DFT results

PBEsol on rescaled r²SCAN geometries (VASP) run on SiC (P63mc), interstitial Na at the double Shockley stacking fault (6,2) on (0001), 4H polytype, Zhdanov numbers counted towards the Si face, charge +1, relative to its lowest site in the bulk on the polar fault's lower-energy side (remark: not checked against measurements; uncertain by about 0.01 eV from the potential step across the fault) finished: site energy (2.2 Å from the fault's middle towards the anion face, beside 4 C) = 1.382 eV, site energy (4.7 Å from the fault's middle towards the anion face, beside 4 C) = 1.336 eV